formula & system & method & remark & E(pre-reaction complex) − E(surface) − E(gas-phase reactant) [eV] \\
\hline
α-cristobalite SiO2(101) with 4.9 single silanols per nm² & reaction O-Si(OEt)3* + NH2 → O-Si(OEt)2(OCHMe)* + NH3 (hydrogen abstraction by a radical; following O-H* + Si(OEt)4 → O-Si(OEt)3* + EtOH; the grafted Si is bonded to one O of the surface), 1.63 nm² cell & r2SCAN+rVV10 & not checked against measurements; no other adsorption site was searched & -0.15 \\